First-principles data

C8Hf3Ta5 (R-3m, #166) was studied in GGA-PBEsol, where its formation energy from the elements equals -0.84 eV per atom. Ca3TiCAs2 (P-6m2) was studied in optB88-vdW (remark: not the ground state), where its computed energy band gap equals 0.00 eV.